Computed values

rhombohedral ordered Ga$_{0.625}$Al$_{0.375}$P in #160 by HLE16 → mean electron mass 0.24 m_e
ZrW2N3 in R32 by PBEsol → elastic constant C33 757.5 GPa, elastic constant C44 168.2 GPa, Poisson's ratio (Hill average) 0.262, longitudinal speed of sound in a polycrystal 6.880 km/s, transverse speed of sound in a polycrystal 3.909 km/s, elastic Debye temperature 589.2 K
LaMo2Si2C in P4/mmm, +0.8% uniaxial strain along [110] by PET-OMAD-S (machine-learned potential) (remark: without LO-TO splitting) → top optical phonon 576 cm-1
cubic LiTiPtIn in #216 by PBEsol → lowest optical phonon at the zone centre (negative if imaginary) 161.4 cm⁻¹, mean electronic relative permittivity 21.45, mean lattice thermal conductivity at 300 K 8.257 W/(m K), mean lattice thermal conductivity at 300 K with a single isotope of each element 8.330 W/(m K), long-wavelength refractive index (mean over directions) 4.631, birefringence (extraordinary less ordinary index) 0.000
tetragonal ordered Ta$_{0.75}$Nb$_{0.25}$Cr$_2$ in #115 by PET-OMat-S (machine-learned potential) → energy of formation -0.11 eV/atom
YPt2Ag in I4/mmm by r2SCAN → resistivity times mean free path, ρλ (in the basal plane) 17.00 10⁻¹⁶ Ω m², resistivity times mean free path, ρλ (along c) 16.11 10⁻¹⁶ Ω m²
monoclinic ordered AlI$_{0.5}$Br$_{0.5}$ in #12, in the Ga$_2$IBr lattice by HISS+SOC → theoretical band gap 1.38 eV
orthorhombic PtPd$_2$Al in #69 by HISS → volume 14.5 Å³/atom